According to harmonic transition-state theory on optB88-vdW//rev-vdW-DF2, the reaction Zn(C2H5)* + H* → Zn* + C2H6* on Ru(0001) precovered with 11.8 O per nm² (1.02 nm² cell) (remark: the same calculation in rev-vdW-DF2 missed its lab check on clean surfaces' barriers; the barrier may be too low, as DFT didn't follow the whole path; DFT didn't follow the whole path) has a log10 of the forward reaction rate per site in s⁻¹ at unit coverages and 200 °C of -2.5, a log10 of the forward reaction rate per site in s⁻¹ at unit coverages and 300 °C of 0.2, a log10 of the forward reaction rate per site in s⁻¹ at unit coverages and 400 °C of 2.0 and a 300 °C reverse rate constant per site at unit coverages, log10(k/s⁻¹) of 0.4.
According to harmonic transition-state theory on rev-vdW-DF2, the reaction SiH3OC(CH3)(CHC(CH3)(O))* → SiH2OC(CH3)(CHC(CH3)(O))* + H* on Si-terminated MnP-type RhSi(011) (axes b < a < c) (remark: this method missed its lab check on barriers; a lower, chelated state may have been missed; the saddle is mainly another motion than the bond's breaking) has a log10(kf/s⁻¹) at 200 °C of 12.1, a log10(kf/s⁻¹) at 300 °C of 12.2 and a log10(kf/s⁻¹) at 400 °C of 12.3.